First-principles data

r2SCAN+U gives Mn$_{2}$CrSbO$_{6}$ in R3, no. 146 a heat of formation of -2.03 eV atom⁻¹.

DFT (r2SCAN) gives Cu3Au-type VPt$_{3}$ a B$_{0}$ of 251 GPa.

r2SCAN+rVV10 predicts that C$_{2}$H$_{9}$P$_{2}$O$_{6}$N in P$\bar{1}$, no. 2 has a magnetic moment of 0.00 μB/atom.

hybrid DFT (HSE06) gives Sr$_{6}$ZrO$_{8}$ in Fm$\bar{3}$m, no. 225 a computed band gap E$_{g}$ of 5.30 eV.

r2SCAN+U gives NaDyTi$_{2}$O$_{6}$ in Pmn2$_{1}$, no. 31 a heat of formation of -3.35 eV atom⁻¹.

r2SCAN+rVV10 gives delafossite CuGaO$_{2}$ a modulus of rigidity of 66 GPa and a Young modulus of 178 GPa.

DFT (r2SCAN) predicts that SrLaAu$_{3}$ in Cmcm, no. 63 has a magnetic moment of 0.00 μB/atom.

optB86b-vdW predicts that AlSiTe in R$\bar{3}$m, no. 166 has a mean atomic volume of 27.2 Å^3/atom.

DFT (r2SCAN) gives the (112) surface of ZrTiAs in I4/mmm a vacuum work function of 3.79 eV.

r2SCAN+rVV10 predicts that Na2TlBi in Fm-3m has a magnetic moment of 0.00 μB/atom.

r2SCAN+rVV10 predicts that In$_{4}$Bi$_{3}$P in P$\bar{4}$3m, no. 215 has a computed band gap E$_{g}$ of 0.00 eV.

DFT (r2SCAN) predicts that ordered Hf$_{0.75}$Zr$_{0.25}$O$_{2}$ in I$\bar{4}$2m, no. 121 has a ρ$_{calc}$ of 9.37 g/cm³, an energy relative to competing phases of 43 meV per atom and an E$_{coh}$ of 7.70 eV atom⁻¹.